Computed values

Calculations on a neutral B self-interstitial in B3Si in No. 74 (simulation box of 32 atoms) with r2SCAN yield a maximum change in position of a host atom of 1.249 Å.

With r2SCAN, we obtain for a neutral H interstitial in Cu2HgI4 in P-42m (28-atom cell) a maximum change in position of a host atom of 0.980 Å.

Calculations on a neutral Li interstitial defect in MgZn7O8 in No. 121 (simulation box of 32 atoms) with r2SCAN yield a maximum change in position of a host atom of 0.161 Å.

With r2SCAN, we obtain for a neutral O self-interstitial in Sr2CoZnO2Se2 in No. 8 (simulation box of 32 atoms) a maximum change in position of a host atom of 0.558 Å.

Calculations on a neutral Fe-site vacancy (14-fold site) in Fe6Al2B in No. 189 (simulation box of 27 atoms) with r2SCAN yield a maximum change in position of a host atom of 0.147 Å.

With PBEsol, we obtain for a neutral Cr self-interstitial in CrPd5P in No. 123 (simulation box of 28 atoms) a maximum change in position of a host atom of 0.099 Å.

Calculations on a neutral H interstitial defect in CaIrSn3 in No. 107 (simulation box of 25 atoms) with r2SCAN yield a maximum change in position of a host atom of 0.367 Å.

With r2SCAN, we obtain for a neutral Bi self-interstitial in Pd6AgBi in No. 123 (simulation box of 32 atoms) a maximum change in position of a host atom of 1.042 Å.

Calculations on a neutral C interstitial in Rh4Zn2SnSi in P4/mmm (32-atom cell) with r2SCAN yield a maximum change in position of a host atom of 0.524 Å.

With r2SCAN, we obtain for a neutral Hg self-interstitial in AcHgO6I in No. 149 (simulation box of 27 atoms) a maximum change in position of a host atom of 0.255 Å.

With r2SCAN, we obtain for a neutral O-site vacancy (site 1 of 3) in Sr3IrO6 in No. 14 (simulation box of 40 atoms) (remark: not the ground state) a maximum change in position of a host atom of 0.921 Å.

Calculations on a neutral B interstitial in Ta5Al3 in Fmmm (32-atom cell) with r2SCAN yield a maximum change in position of a host atom of 0.310 Å.

Calculations on a neutral O interstitial in Ca3YAu4 in Im-3m (32-atom cell) with r2SCAN yield a maximum change in position of a host atom of 0.533 Å.

Calculations on a neutral Se interstitial in Cd5HgS4Se2 in P3m1 (36-atom cell) with r2SCAN yield a maximum change in position of a host atom of 1.434 Å.

Calculations on a neutral Cu self-interstitial in BaCuCoF6 in No. 5 (simulation box of 27 atoms) with r2SCAN yield a maximum change in position of a host atom of 0.827 Å.

Calculations on a neutral H interstitial defect in Tl2PtCl5Br in No. 107 (simulation box of 36 atoms) with HSE06 yield a maximum change in position of a host atom of 0.775 Å.